First-principles data

InS (indium monosulfide) in Pnnm by r2SCAN → calculated VBM–CBM gap 1.8 eV; vs lab value: band gap = 1.9 eV (orthorhombic)
MgSnP<sub>2</sub> in I-42d, +2.4% axial strain in the [110] direction by HLE16 → calculated minimum vertical band gap 1.666 eV
BaPtSnGe2 in Fmm2 by PBEsol → atomic volume 23 A^3/atom
Cs<sub>2</sub>HgSe in Fm-3m by vdW-DF2 → ΔE<sub>f</sub> -1.1 eV per atom
NiRhPt<sub>4</sub>Al<sub>6</sub> in I4/mmm by PET-OMat-S (machine-learned potential) (remark: without LO-TO splitting) → highest Γ-point phonon frequency 337 cm^-1
Mg<sub>2</sub>Al in P6<sub>3</sub>/mmc by LDA → atomic volume 20 A^3/atom
MgZnO<sub>2</sub> in R-3m by PBEsol → atomic volume 10 A^3/atom
Ga<sub>2</sub>Al<sub>2</sub>N<sub>3</sub>P in Cmm2, +1% (001) biaxial strain by PBEsol → atomic volume 13 A^3/atom
Ag<sub>2</sub>Ga<sub>2</sub>SSe<sub>3</sub> in R3m, lattice fixed to that of In<sub>2</sub>Ga<sub>2</sub>SSe<sub>3</sub> by HSE06+D3(BJ) → density of states N(E) averaged over approximately E<sub>F</sub> ± 0.2 eV 0.598 states/eV per atom
Na<sub>4</sub>BaP<sub>2</sub> in R-3m by r2SCAN → calculated minimum vertical band gap 1.461 eV
Ba<sub>2</sub>La<sub>2</sub>TeS<sub>3</sub> in Cm by PET-OMAD-S (machine-learned potential) → transverse acoustic velocity v<sub>T</sub> in polycrystalline form 2.143 km s⁻¹, Debye temperature derived from elastic moduli 230.7 K
BaIn<sub>2</sub> in P6<sub>3</sub>/mmc by r2SCAN+SOC → atomic volume 33 A^3/atom